Computed values

According to DFT-r2SCAN, Pr2Co2SiC (Immm) has a Vzz at the C nucleus of -2.85 ×10²¹ V/m² and an asymmetry parameter η of the C EFG tensor of 0.22.
At the DFT-r2SCAN level, hexagonal GdAuIn (P6̄2m, No. 189) shows a Vzz at the Gd nucleus of -5.70 ×10²¹ V/m², an asymmetry parameter η of the Gd EFG tensor of 0.96, an unsigned quadrupole coupling constant (QCC) of Gd of 175 MHz, a highest Gd NQR frequency of 100 MHz, a Vzz at the In nucleus of -5.72 ×10²¹ V/m² and an asymmetry parameter η of the In EFG tensor of 0.18.
According to r2SCAN+U, Fe2Mo2O7(SeO3)2·H2O (C2/c) has a Vzz at the Fe nucleus of -1.85 ×10²¹ V/m², an asymmetry parameter η of the Fe EFG tensor of 0.44, a Vzz at the Mo nucleus of 10.9 ×10²¹ V/m², an asymmetry parameter η of the Mo EFG tensor of 0.92, an unsigned quadrupole coupling constant (QCC) of Mo of 5.79 MHz and a highest Mo NQR frequency of 1.55 MHz.
At the r2SCAN+rVV10 level, monoclinic C₃₂H₂₄N₂O₂ (C2, No. 5) shows a Vzz at the O nucleus of -17.4 ×10²¹ V/m², an asymmetry parameter η of the O EFG tensor of 0.19, an unsigned quadrupole coupling constant (QCC) of O of 10.8 MHz, a highest O NQR frequency of 3.21 MHz, a Vzz at the N nucleus of -7.13 ×10²¹ V/m² and an asymmetry parameter η of the N EFG tensor of 0.08.
At the DFT-r2SCAN level, cubic InRh₅S₈ (F4̄3m, No. 216) shows a Vzz at the In nucleus of 1.56 ×10²¹ V/m², an asymmetry parameter η of the In EFG tensor of 0.47, an unsigned quadrupole coupling constant (QCC) of In of 29.1 MHz and a highest In NQR frequency of 4.76 MHz.
According to DFT-r2SCAN, orthorhombic Fe₂Rh₃Pd₂ (Cmmm, No. 65) has a Vzz at the Fe nucleus of 1.84 ×10²¹ V/m², an asymmetry parameter η of the Fe EFG tensor of 0.02, a Vzz at the Pd nucleus of 3.70 ×10²¹ V/m², an asymmetry parameter η of the Pd EFG tensor of 0.22, an unsigned quadrupole coupling constant (QCC) of Pd of 59.1 MHz and a highest Pd NQR frequency of 17.6 MHz.
According to DFT-r2SCAN, orthorhombic MgCoNi (Imma, No. 74) has a Vzz at the Mg nucleus of 0.12 ×10²¹ V/m², an asymmetry parameter η of the Mg EFG tensor of 0.48, an unsigned quadrupole coupling constant (QCC) of Mg of 0.584 MHz, a highest Mg NQR frequency of 0.168 MHz, a Vzz at the Co nucleus of -5.03 ×10²¹ V/m² and an asymmetry parameter η of the Co EFG tensor of 0.38.
At the DFT-r2SCAN level, cubic thorium hexaboride (Pm3̄m, No. 221) shows a Vzz at the Th nucleus of 0.00 ×10²¹ V/m², a Vzz at the B nucleus of -0.91 ×10²¹ V/m², an asymmetry parameter η of the B EFG tensor of 0.00, an unsigned quadrupole coupling constant (QCC) of B of 0.891 MHz and a highest B NQR frequency of 0.446 MHz.
According to r2SCAN+rVV10, C17H15N3OS (P-1) has a Vzz at the O nucleus of 13.0 ×10²¹ V/m², an asymmetry parameter η of the O EFG tensor of 0.12, an unsigned quadrupole coupling constant (QCC) of O of 8.06 MHz, a highest O NQR frequency of 2.41 MHz, a Vzz at the S nucleus of -22.8 ×10²¹ V/m² and an asymmetry parameter η of the S EFG tensor of 0.74.
At the DFT-r2SCAN level, tetragonal BaEuCu₂S₂F₂ (P4mm, No. 99) shows a Vzz at the Ba nucleus of -5.89 ×10²¹ V/m², an asymmetry parameter η of the Ba EFG tensor of 0.00, an unsigned quadrupole coupling constant (QCC) of Ba of 33.6 MHz, a highest Ba NQR frequency of 16.8 MHz, a Vzz at the Eu nucleus of 2.00 ×10²¹ V/m² and an asymmetry parameter η of the Eu EFG tensor of 0.00.
At the DFT-r2SCAN level, monoclinic CsTl(NO₃)₂ (C2/c, No. 15) shows a Vzz at the Cs nucleus of -3.50 ×10²¹ V/m², an asymmetry parameter η of the Cs EFG tensor of 0.60, an unsigned quadrupole coupling constant (QCC) of Cs of 0.290 MHz, a highest Cs NQR frequency of 0.060 MHz, a Vzz at the Tl nucleus of -3.77 ×10²¹ V/m² and an asymmetry parameter η of the Tl EFG tensor of 0.70.
According to DFT-r2SCAN, trigonal K₂Ge₄O₇ (P3̄m1, No. 164) has a Vzz at the K nucleus of 0.87 ×10²¹ V/m², an asymmetry parameter η of the K EFG tensor of 0.00, an unsigned quadrupole coupling constant (QCC) of K of 1.27 MHz and a highest K NQR frequency of 0.636 MHz.